First-principles data

PBEsol ΔSCF on r2SCAN+rVV10 geometries run on dehydrated amorphous SiO2 with strained, exposed Si sites and 1.4 free OH/nm², C atom (in C3H5O2; bonded to 2 O and C) of reacted EtCOOH (split into C3H5O2 (on Si) and H (on O)), coverage 0.69 per nm² (remark: its lab check passed, but had no case like this; one small patch, and a learned potential made the glass; the surface is metastable, as it has a lower form; other products may be lower; less sure, as electrons probably drifted into a level that the hole pulls down) finished: core-level C 1s binding energy (from the vacuum level of the adsorbate-free surface, calibrated to one measured line) = 294.81 eV
r2SCAN ΔSCF on r2SCAN+rVV10 geometries run on (111)-oriented CoSi2 with a bare surface ending in the atomic planes Si, Co, Si, C atom (bonded to 2 H and 2 C) of intact adsorbed EtCOOH, coverage 0.91 per nm² (remark: its lab check passed, but had no case like this; at best metastable, as a reacted form is lower; the hole is probably overscreened in this small cell; a charge-transfer final state, so the main line may lie higher) finished: core-level C 1s binding energy (from the Fermi level, calibrated to one measured line) = 286.13 eV